Calculated properties

With MS-PBEl, we obtain for Mo2RuRh3Si2 in I4mm, tetragonal (remark: doubtful: the cell and its end members may not have kept one structure) an alloy formation enthalpy from the P4/mmm parent compounds MoRu2Si and MoRh2Si of -21.85 meV/atom.
With DFT-LDA, we obtain for MoRuRhSi in I4/mmm, tetragonal (remark: doubtful: it includes the strain energy of another functional's geometry) an alloy formation enthalpy from the P4/mmm parent compounds MoRu2Si and MoRh2Si of -28.68 meV/atom.